iridium(111) (Fm-3m)/titanium monosilicide (001) (Pnma) stack by r2SCAN+rVV10 -> separation work 4.66 J/m^2, shortest distance across the interface 2.29 angstrom, work function of the film minus that of the substrate 1.58 eV
gallium antimonide–In0.1875Al0.8125As0.5625Sb0.4375 heterointerface (substrate: GaSb(001)) by HSE06 + spin-orbit coupling -> VBO (first layer − the second layer) 0.599 eV, calculated E_g(first layer) 0.589 eV